DFT results

bare alpha-Al2O3 (0001), S atom (bonded to C, and to Al of the surface) of intact adsorbed COS, adsorbed at a surface density of 0.73 × 10¹⁴ per cm²
functional: r2SCAN ΔSCF on r2SCAN+rVV10 geometries
remark: not checked against measurements
S 2p3/2 BE shift (reference: S attached to C in COS vapor): -2.57 eV
initial-state contribution to the S 2p3/2 core-level shift relative to S bonded to C in gas-phase COS: -0.88 eV
final-state term of ΔBE(S 2p3/2) vs. gas-phase COS (reference S bonded to C): -1.69 eV